Formula; Space group; Case; Theory; Work function [eV]
rhombohedral C2TaTi; R-3m, rhombohedral; (10-14) surface plane; r²SCAN; 3.8